Computed values

PBEsol run on SrCaAuBi (F-43m) finished: ν_VRH = 0.288, longitudinal sound velocity vl (polycrystalline) = 3.055 km/s, aggregate shear-wave velocity VS = 1.667 km/s, Debye temperature from elastic wave velocities = 181.7 K
PBEsol run on Zn6SeSTe4 (I222) finished: mean atomic volume = 22.9 A^3/atom